Calculations on Ag2BAsS4 (Pmn21) with r2SCAN meta-GGA yield an average atomic basin volume of silver from Bader analysis of 20.7 Å3, an average atomic basin volume of boron from Bader analysis of 4.0 Å3, an average atomic basin volume of arsenic from Bader analysis of 19.5 Å3 and an average atomic basin volume of sulfur from Bader analysis of 23.0 Å3.
Calculations on Zr$_{6}$MnP$_{2}$ (P-62m, no. 189) with r2SCAN meta-GGA yield a plasma energy of 1.96 eV, a root mean square (RMS) electron velocity on the Fermi surface of 2.26 ×10⁵ m/s, a product of electrical resistivity ρ and carrier mean free path λ of 30.8 ×10⁻¹⁶ Ω m², a lowest plasma frequency ω$_{p}$ of 1.60 eV, a largest intraband plasma frequency of 2.53 eV and a ρλ product along the best axis of 18.7 ×10⁻¹⁶ Ω m².